Simulation summary

tetragonal TiFe6Co (I4/mmm) was studied in r2SCAN, where its calculated density equals 7.67 g/cm^3, its energy relative to the most stable decomposition products equals 43 meV atom⁻¹, its crystal binding energy relative to isolated atoms equals 4.78 eV per atom and its Fermi-level density of states equals 0.41 per eV per atom. Within AMSET (on r2SCAN's bands), tetragonal ordered Mg0.2Zn0.8S (I-4) (wavelength: 248, thickness: 2000, diameter: 50, bias: 3, gap: HSE06, bands: semilocal) is found to have a μ_e in the photodiode of 241.8 cm²/Vs and a μ_h (photodiode) of 23.2 cm²/Vs. orthorhombic Ti3FeRu2P3 (Amm2) was studied in r2SCAN+rVV10 (remark: the magnetic order is undecided), where its largest atomic magnetic moment equals 1.90 μB, its magnetic polarization J equals 0.18 T, its abs(P(E_F)) equals 21 % and its lowest energy among non-FM spin configurations, referenced to FM equals 2 meV per magnetic atom. Within r2SCAN, Cs2Te2S (Cc) is found to have a clamped-ion permittivity ε_∞ computed with the r2SCAN functional of 6.27. Within r2SCAN+U, cubic CaCu3O4 (Pm-3n) is found to have a magnetic moment of 0.00 μB per atom. trigonal NF3(10-11) (P-3) was studied in r2SCAN+rVV10, where its surface energy per unit area equals 0.06 J m-2. cubic PdCuBe4 (F-43m) was studied in r2SCAN, where its mean atomic volume equals 9.4 Å³ per atom. Within r2SCAN, monoclinic Hf2Ti3GeO12 (Pc) is found to have a calculated density of 6.84 g/cm^3, an energy relative to the most stable decomposition products of 21 meV atom⁻¹ and a crystal binding energy relative to isolated atoms of 6.82 eV per atom.